Computed values

We ran PBEsol ΔSCF on r²SCAN+rVV10 geometries on a Zr atom (in C9H17N2O3Zr; bonded to 2 N and 3 C, and to 2 O of the surface) of the adsorbed product of the step O-Zr(C5H5)(NMe2)2* + O3 → O-Zr(NMe2)2(C5H5O3)* (earlier: ZrCp(NMe2)3 binds at O-H and loses NMe2 as HNMe2) on OH-terminated m-ZrO$_{2}$($\bar{1}$11) (4.5 bridging OH nm⁻²) (coverage 0.75 × 10¹⁴ cm⁻²) (remark: not checked against measurements; the product may have lower forms; less sure for a transition metal in a compound) and found that its core-level Zr 3d5/2 binding-energy shift (relative to Zr bonded to 3 N and 5 C in gaseous ZrCp(NMe2)3) is -0.13 eV.

When a Zr atom (bonded to 4 N, and to 3 Co of the surface) of intact adsorbed Zr(NMe2)4 on Si-terminated bare CoSi$_{2}$(111) surface (outermost trilayer Si-Co-Si) (coverage 0.91 × 10¹⁴ cm⁻²) is calculated with PBEsol ΔSCF on r²SCAN+rVV10 geometries (remark: not checked against measurements; less sure for a transition metal in a compound), the core-level Zr 3d5/2 binding-energy shift (relative to Zr bonded to 4 N in gaseous Zr(NMe2)4, after adding the adsorbate-free surface's work function) is 0.57 eV.

When a Zr atom (bonded to 4 Cl, and to 3 N of the surface) of intact adsorbed ZrCl4 on clean β-Si$_{3}$N$_{4}$(0001) surface (coverage 0.67 × 10¹⁴ cm⁻²) is calculated with r²SCAN ΔSCF on r²SCAN+rVV10 geometries (remark: not checked against measurements; the surface is metastable, as it has a lower form; less sure, as electrons probably drifted into a level that the hole pulls down; less sure for a transition metal in a compound), the ΔBE(Zr 3d5/2) vs. gas-phase ZrCl$_{4}$ (reference Zr bonded to 4 Cl) is -1.78 eV and the screening contribution to the Zr 3d5/2 binding energy shift with respect to Zr bound to 4 Cl atoms in gaseous ZrCl$_{4}$ is -1.70 eV.

When a Zr atom (in C6H20HfN3O3Zr; bonded to 2 O and 3 N) of the adsorbed product of the step Hf-O-H* + Zr(NMe2)4 → Hf-O-Zr(NMe2)3* + HNMe2 (earlier: HfCl4 binds at O-H and loses Cl as HCl, then H2O replaces the grafted group's Cl with OH, releasing HCl (three times)) on OH-terminated α-cristobalite SiO$_{2}$(101) bearing 4.9 single Si–OH groups per square nanometer (coverage 0.61 × 10¹⁴ cm⁻²) is calculated with HSE06 ΔSCF on r²SCAN+rVV10 geometries (remark: not checked against measurements; the product may have lower forms; less sure for a transition metal in a compound), the core-level Zr 3d5/2 binding-energy shift (relative to Zr bonded to 4 N in gaseous Zr(NMe2)4) is 0.70 eV.